Calculations on interstitial Ar in AuAl2 (space group Fm-3m) (under 1 bar of Ar, if no compound forms) with RPBE on rescaled r2SCAN geometries (remark: not checked against measurements) yield a log₁₀ c_eq (dissolved Ar atoms per host atom, T = 100 °C) of -91.9, a log₁₀ c_eq (dissolved Ar atoms per host atom, T = 400 °C) of -54.0 and a log₁₀ c_eq (dissolved Ar atoms per host atom, T = 800 °C) of -36.2.